First-principles data

crystal; symmetry; system; theory; calculated band gap [eV]
Cs2KRbSe6; Cm, No. 8; -; r2SCANh; 1.70
YB6; Pm-3m; (110) surface, 11.5 Å film; HISS; 0.00
SnBi2As2S7; Cm, No. 8; -; HSE06; 0.34
CsRbH2Cl4; I422, No. 97; -; GGA-PBEsol; 5.37